When a neutral Ca_{Ba} center in BaCaZnS3 [#63] (36-atom supercell, referenced to the pure elements) is calculated with GGA-PBEsol, the formation enthalpy is 0.78 eV.
We ran HSE on the Sc4TiIn5 (110) surface [#123] (d_slab = 4.4 Å) and found that its E_vac − E_F is 3.66 eV.